{"compound": "SnGe₂", "space_group": "P-6m2, no. 187", "system": "neutral Ge self-interstitial, 36-atom cell, Sn-rich", "method": "PBEsol", "remark": "doubtful: it includes the strain energy of another functional's geometry", "formation energy E_f [eV]": 1.55}
{"compound": "In6AsSb5", "space_group": "P3m1", "system": "neutral In vacancy (site 1 of 6), 36-atom cell, from the pure elements", "method": "r²SCAN", "formation energy E_f [eV]": 2.72}
{"compound": "In₂GaAlN₄", "space_group": "Pm, no. 6", "system": "neutral H interstitial defect, 32-atom cell, from the pure elements", "method": "MACE-MPA-0 (machine-learned potential)", "formation energy E_f [eV]": 0.66}
{"compound": "BaCdAlSi₂", "space_group": "P3m1, no. 156", "system": "neutral Si monovacancy (next to 1 Al and 3 Cd), 30-atom cell, from the pure elements", "method": "AM05", "remark": "doubtful: it includes the strain energy of another functional's geometry", "formation energy E_f [eV]": 0.39}
{"compound": "rock-salt tin monotelluride", "system": "neutral Sn monovacancy, 32-atom cell, Sn-rich", "method": "LAK", "remark": "doubtful: it includes the strain energy of another functional's geometry", "formation energy E_f [eV]": -0.15}
{"compound": "TiNbCo₄", "space_group": "F-43m, no. 216", "system": "neutral Ti antisite on the Nb site, 24-atom cell, from the pure elements", "method": "PBEsol", "remark": "doubtful: it includes the strain energy of another functional's geometry", "formation energy E_f [eV]": -0.53}
{"compound": "Si₂GeO₆", "space_group": "C2, no. 5", "system": "neutral Ge monovacancy, 36-atom cell, from the pure elements", "method": "PBEsol", "formation energy E_f [eV]": 12.93}
{"compound": "CsNiCl₃ (cesium nickel trichloride)", "space_group": "P6₃/mmc, no. 194", "system": "neutral Cs monovacancy, 30-atom cell, from the pure elements", "method": "PET-OMat-S (machine-learned potential)", "formation energy E_f [eV]": 3.85}
{"compound": "Hf₂Pd", "space_group": "I4/mmm, no. 139", "system": "neutral Pd antisite on the Hf site, 27-atom cell, Hf-rich", "method": "r²SCAN", "formation energy E_f [eV]": 2.03}
{"compound": "LiPt", "space_group": "Pm-3m, no. 221", "system": "neutral Li monovacancy, 32-atom cell, Pt-rich", "method": "PET-MAD-S 1.6 (machine-learned potential)", "formation energy E_f [eV]": 0.91}
{"compound": "post-perovskite calcium iridate", "system": "neutral Ir monovacancy, 30-atom cell, from the pure elements", "method": "SevenNet-0 (machine-learned potential)", "formation energy E_f [eV]": 1.68}
{"compound": "Sn₃SiO₈", "space_group": "Cmmm, no. 65", "system": "neutral H interstitial defect, 24-atom cell, from the pure elements", "method": "PBE", "formation energy E_f [eV]": 0.79}
{"compound": "Cd₃SSe₂", "space_group": "Cm, no. 8", "system": "neutral Cd monovacancy (site 1 of 6), 36-atom cell, from the pure elements", "method": "PBEsol", "remark": "doubtful", "formation energy E_f [eV]": 3.42}
{"compound": "SnGe₂SeTe₂", "space_group": "P3m1, no. 156", "system": "neutral Ge monovacancy (3-fold site), 24-atom cell, from the pure elements", "method": "PBE", "remark": "doubtful", "formation energy E_f [eV]": 0.54}
{"compound": "CoNiSi₄", "space_group": "C2/m, no. 12", "system": "neutral Si monovacancy (next to 1 Co and 3 Ni), 36-atom cell, from the pure elements", "method": "PBE", "formation energy E_f [eV]": 1.81}
{"compound": "AgCu4Al5", "space_group": "Cm", "system": "neutral Al-on-Cu antisite (next to 7 Al and 4 Cu), 30-atom cell, from the pure elements", "method": "PBE", "remark": "doubtful: it includes the strain energy of another functional's geometry", "formation energy E_f [eV]": 1.23}
{"compound": "RuCuAl₄", "space_group": "I422, no. 97", "system": "neutral Cu monovacancy, 24-atom cell, from the pure elements", "method": "r²SCAN", "formation energy E_f [eV]": 1.10}
{"compound": "Al₄PAs₂Sb", "space_group": "Pmm2, no. 25", "system": "neutral P antisite on the Sb site, 32-atom cell, from the pure elements", "method": "r²SCAN", "remark": "doubtful: it includes the strain energy of another functional's geometry", "formation energy E_f [eV]": -1.01}
{"compound": "TiZrN₂", "space_group": "P4/mmm, no. 123", "system": "neutral O interstitial defect, 32-atom cell, from the pure elements", "method": "r²SCAN+rVV10", "formation energy E_f [eV]": -0.46}
{"compound": "NbW₂MoSe₈", "space_group": "Pmm2, no. 25", "system": "neutral Nb self-interstitial, 24-atom cell, from the pure elements", "method": "PBE+D3(BJ)", "formation energy E_f [eV]": 2.86}
{"compound": "SnBiSbTe4", "space_group": "R3m", "system": "neutral Sn-on-Bi antisite, 28-atom cell, from the pure elements", "method": "rev-vdW-DF2", "formation energy E_f [eV]": -0.01}
{"compound": "B2 CoAl", "space_group": "Pm-3m", "system": "neutral Al vacancy, 32-atom cell, Al-rich", "method": "PBEsol", "formation energy E_f [eV]": 3.40}
{"compound": "zinc-blende ZrC", "space_group": "F-43m", "system": "neutral O interstitial, 32-atom cell, C-rich", "method": "SevenNet-l3i5 (machine-learned potential)", "formation energy E_f [eV]": -2.09}
{"compound": "α-lithium metaaluminate", "system": "neutral Al antisite on the Li site, 64-atom cell, from the pure elements", "method": "LDA", "remark": "doubtful: it includes the strain energy of another functional's geometry", "formation energy E_f [eV]": 5.92}